DFT results

Within r2SCAN, an Al_In center in InPd3Hf2 (No. 164) (1 in 6) is found to have a D(E) averaged from about 0.4 eV below to about 0.4 eV above EF of 0.579 states/eV per atom.
Within r2SCAN, a Si_In center in Ga5InP6 (No. 146) (1 in 4) (remark: doubtful) is found to have a ΔE_sub of 1.3 eV.
A Na_Cu center in delafossite CuLaO2 (1 in 8) was studied in PBEsol, where its ΔE_sub equals -1.2 eV.
AgFrF5 (No. 12) was studied in HISS (remark: doubtful: the k-points may have missed a band edge, or a crossing of bands), where its D(E) averaged from about 0.4 eV below to about 0.4 eV above EF equals 0.039 states/eV per atom.
Ge substituting for Ga in SrZn3Ga (I4mm) (1 in 5) was studied in PET-MAD-S 1.6 (machine-learned potential), where its ΔE_sub equals -0.2 eV.
In the lab, CuInTe2 (I-42d) shows a band gap of 0.96 eV (approximate). Within HSE06, CuInTe2 (I-42d) is found to have a calculated largest energy gap near the Fermi level of 1.066 eV and a calculated gap between the highest occupied and lowest unoccupied levels of 1.066 eV.
Within HSE06, the (10-10) face of ZnMg5 (No. 155) (6.2 Å film) (remark: doubtful: it includes the strain energy of another functional's geometry) is found to have a surface formation energy of 0.8 J/m^2.
The (11-20) face of Ni3Pd (No. 166) (3.9 Å film) was studied in LDA+SOC (remark: doubtful: it includes the strain energy of another functional's geometry), where its surface formation energy equals 2.5 J/m^2.
The (100) face of SnAu2SrS4 (No. 23) (9.7 Å film) was studied in PBEsol+D3(BJ) (remark: doubtful: it includes the strain energy of another functional's geometry), where its surface formation energy equals 0.9 J/m^2.
The (010) face of MnOF2 (No. 14) (4.9 Å film) was studied in PBEsol, where its calculated VBM–CBM gap equals 0.4 eV.
The (110) face of MoSrF6 (No. 225) (9.2 Å film) was studied in HSE06, where its calculated VBM–CBM gap equals 0.2 eV.
Within WC, tavorite FeLiSO4F is found to have a highest spin magnetic moment among all atomic sites of 3.575 μB.